Simulation summary

1T-S2Zr [No. 164], Ta substituting for Zr, under the most favorable growth conditions for the defect by r²SCAN+rVV10 with HSE06 band edges (remark: further charges may be stable) -> formation energy (E_F = E_g/2) 0.09 eV
Mg3O8V2 [No. 166], F substituting for O, Wyckoff site 18h, x = 0.15, y = 0.85, z = 0.58, growth conditions giving the lowest defect formation energy by r²SCAN with HSE06 band edges -> formation energy (E_F = E_g/2) 0.49 eV
ordered Cd0.5Zn0.5O [No. 33], Li substituting for Zn, under the most favorable growth conditions for the defect by r²SCAN with HSE06 band edges (remark: further charges may be stable) -> formation energy (E_F = E_g/2) 1.33 eV
BeLiP [No. 129], Be interstitial, under the most favorable growth conditions for the defect by r²SCAN with HSE06 band edges (remark: further charges may be stable) -> formation energy (E_F = E_g/2) 2.66 eV
AgCuCdGeSe4 [I-4], Cd on Ag's site, in the growth that favours it most by r²SCAN+rVV10 with HSE06 band edges -> formation energy (E_F = E_g/2) 0.07 eV
InP, Ge substituting for In, under the most favorable growth conditions for the defect by r²SCAN+rVV10 with HSE06 band edges -> formation energy (E_F = E_g/2) 0.16 eV
BaSb2F12 [P-1], O on F's site, site 2i at 0.13 0.46 0.85, in the growth that favours it most by r²SCAN+rVV10 with HSE06 band edges (remark: further charges may be stable) -> formation energy (E_F = E_g/2) 1.99 eV
BaMo4O16P2 [No. 121], C substituting for O, 8i, frac. coords. 0.13 0.13 0.59, growth conditions minimizing the defect's E_form by r²SCAN with HSE06 band edges (remark: further charges may be stable) -> formation energy (E_F = E_g/2) 3.65 eV
HfNiSn half-Heusler, Sn vacancy defect, under the most favorable growth conditions for the defect by r²SCAN with HSE06 band edges (remark: further charges may be stable) -> formation energy (E_F = E_g/2) 4.11 eV
rock-salt MgSe, Mg vacancy defect, under the most favorable growth conditions for the defect by r²SCAN with HSE06 band edges -> formation energy (E_F = E_g/2) 0.45 eV
Cu2CdGeTe2Se2 [Fmm2], Mg on Cu's site, in the growth that favours it most by r²SCAN+rVV10 with HSE06 band edges -> formation energy (E_F = E_g/2) 0.79 eV
FNdS [No. 129], S on the F site, under the most favorable growth conditions for the defect by r²SCAN with HSE06 band edges (remark: further charges may be stable) -> formation energy (E_F = E_g/2) 1.78 eV